compound; symmetry; system; method; remark; result
Rh(111) with an adatom; -; reaction Rh* + Hacac(g) → Rh(acac)(g) + 0.5 H2(g) at the added Rh atom (originally bonded to 3 Rh), lateral cell area of 1.55 nm²; rev-vdW-DF2//r2SCAN+rVV10; "not checked against measurements; another spin state is close in energy; its electronic state is in doubt; r2SCAN+rVV10's magnetism here may be an artefact"; overall reaction energy, normalized per atom removed 2.45 eV
bare (1̄11) surface of monoclinic HfO₂; -; C atom (bonded to H and 2 C) of intact adsorbed hexafluoroacetylacetone (enol), θ = 0.76 nm⁻²; r2SCAN+rVV10; at best metastable, as a reacted form is lower; "C-H bond distance 1.08 Å; smallest bond length d(C–C) 1.35 Å; upper end of the C–C bond-length range 1.49 Å; z coordinate relative to the highest non-hydrogen atom of the slab without adsorbate 2.0 Å"
(2×2)-O_hcp/Ru(0001) at θ_O = 0.25; -; "C atom (in C9H9O3Ru; bonded to 3 C and Ru; one of 2 alike) of the adsorbed product of the step Ru(dmbd)(CO)3 → C9H9O3Ru* + H* (Ru(dmbd)(CO)3 dissociates at a C-H bond of one of the diene's methyls; dmbd = 2,3-dimethylbutadiene), θ = 0.99 nm⁻²"; RPBE ΔSCF on r2SCAN+rVV10 geometries; "its lab check passed, but had no case like this; the product may have lower forms"; C 1s XPS peak position on a Fermi-referenced binding-energy scale calibrated with one measured line 284.67 eV
monoclinic ZnGaInO₄; P2/m, monoclinic; F–H complex (Fᵢ–Hᵢ), no cation disorder, lowest-energy defect geometry at each charge; DD-r2SCAN; not checked against measurements; "Ω_rel at q = 0 12.0 Å3; strain derivative of the formation energy in charge state 0 under tensile biaxial strain in the (001) plane -258 meV/%; strain derivative of the defect formation energy under uniaxial tension along [100], charge state 0 -74 meV/%"
B-Ta₂O₅; C2/c, monoclinic; Cu incorporated on the Ta sublattice (Cu_Ta); DD-RSH-CAM; "a further charge may be stable; this method missed its lab check"; lowest stable charge state q -3 e
the gas-phase ligand exchange Si(CH3)4 + SiH2Cl2 → SiCl(CH3)3 + SiH2ClCH3; -; -; r2SCAN-D4//ωB97X-D3(BJ); not checked against measurements; singlet TS enthalpy relative to isolated reactants (T = 298 K) 219.6 kJ mol⁻¹
bare W(110) vs. amorphous Si₃N₄ (4.3 nm⁻² NH₂, 4.3 nm⁻² NH); -; initial uptake of Mo(CO)6 with no inhibitor, precursor gas at 10 Pa; transition-state theory on r2SCAN+rVV10 (no better than guessing on published processes); "this method missed its lab check on sticking probabilities; first steps on ideal surfaces, not a film's selectivity; one patch of a glass that a learned potential made; the slab has a lower form; this approach missed its lab check on selectivity; uptake on W(110) may be too high"; "base-10 logarithm of the uptake rate on W(110) relative to Si₃N₄ at 150 °C 11.8; base-10 logarithm of the uptake rate on W(110) relative to Si₃N₄ at 250 °C 10.3; base-10 logarithm of the uptake rate on W(110) relative to Si₃N₄ at 350 °C 9.3"
clean TiN (100) facet; -; "reaction Mo(cht)(CO)3 → MoC10H8O3* (in which its C bonds to the surface's N; Mo(cht)(CO)3 = tricarbonyl(cycloheptatriene)molybdenum), lateral cell area: 1.16 nm²"; r2SCAN+rVV10; this method missed its lab check on barriers; TS energy relative to separated reactants -1.02 eV
tetragonal perovskite TiBaO₃; -; Co incorporated on the Ti sublattice (Co_Ti); r2SCAN with HSE06 band edges; "the perfect host is probably unstable at 0 K; this method missed its lab check on levels"; "zero-phonon energy for electron capture at a centre of charge -1 1.67 eV; reorganisation energy λ for electron capture by a centre of charge -1 0.92 eV; avg. phonon energy (e⁻ capture at q = -1) 63 meV; lower limit of the Huang-Rhys parameter for electron capture at q = -1 14.4; classical CC-diagram barrier to nonradiative electron trapping by a defect of charge -1 0.16 eV; emission FWHM at 300 K for electron capture in charge state -1 0.62 eV"
perovskite-type SrHfO₃ with 1 Ca on the Hf sublattice and 1 vacancy on the O sublattice per 8 formula units; -; stress-free P1 cell, most stable ordering found, pseudocubic frame with a ≤ b ≤ c; PBEsol on r2SCAN+rVV10 geometries; not checked against measurements; "average Born effective charge of Ca along the a axis 2.13 e; mean Ca BEC along b 2.94 e; mean Born effective charge Z*cc of Ca 2.89 e; average Born effective charge of O along the a axis -2.60 e; mean O BEC along b -2.65 e; mean Born effective charge Z*cc of O -2.64 e"
diamond cubic Si; Fd3̄m, cubic; Zn–vacancy complex (Zn_Si–V_Si), charge -1, spin 1/2, about Cs symmetry, nucleus: Si with 4 Si at 2.35 to 2.36 Å, 8.74 Å from the atom with the most spin, mean of 2 alike; r2SCAN on HSE06 geometries; the isotropic part lacks core polarization; "Fermi-contact hyperfine coupling a for silicon-29 -12.9 MHz; axial spin-dipolar term b of the ²⁹Si A-tensor (A∥ = a_iso + 2b) -2.73 MHz"
AlH₂(N(CH₃)₂)* → AlH(N(CH₃)₂)* + H* on Mo(110); -; -; harmonic transition-state theory on RPBE//rev-vdW-DF2; -; "log10 of the rate constant of the forward reaction in s⁻¹ at 200 °C 12.7; log10 of the rate constant of the forward reaction in s⁻¹ at 300 °C 12.7; log10 of the rate constant of the forward reaction in s⁻¹ at 400 °C 12.7; log₁₀ of the surface reaction probability per collision from the gas phase at 300 °C 0.0"
breaking of the In-As bond in a cluster model of InAs, In(OH)₂(H₂O)-AsH₂, on reaction with HBr in the aqueous phase; -; 3 more waters included explicitly, 1 mol dm⁻³ etchant with its components already associated, metal first takes up the new ligand; ωB97M-V/C-PCM//B3LYP-D4; "this method missed its lab check; the change with temperature is unreliable; the metal has fewer neighbors than in many solids, so may react far more easily than its film; the metal may hold too few waters; ωB97M-V's barriers on metals are below measured ones"; log₁₀(k_TST/s⁻¹) per bond (80 °C, [preassociated etchant] = 1 M) -4.7
initially clean β-Si₃N₄(101̄0) with 1.5 N/nm² replaced by Cl (3 Cl per N); -; reaction N(surface) + 3 HCl(g) → 3 Cl(surface) + NH3(g), lateral cell area of 1.32 nm²; (RPA+rSE)@PBEsol//r2SCAN+rVV10; "not checked against measurements; a rebuilt layer, which a real surface needn't reach"; ΔEr averaged over coverage from 0 to this value -5.41 eV
loss of one Cl atom from adsorbed Ta(CH₃)₃Cl to the surface, forming Ta(CH₃)₃* and Cl*, on Al-terminated Al₃Ta(110); -; -; optB88-vdW//rev-vdW-DF2; the same calculation in rev-vdW-DF2 missed its lab check; transition-state energy relative to the adsorbed reactant 0.49 eV
reaction TiBr4* + SiH3* → TiBr3* + SiH3Br* on Si-terminated TiSi(210) (axes b < c < a); -; -; RPBE//rev-vdW-DF2; a lower minimum lies just before the saddle; barrier height from the separately adsorbed reactants 0.73 eV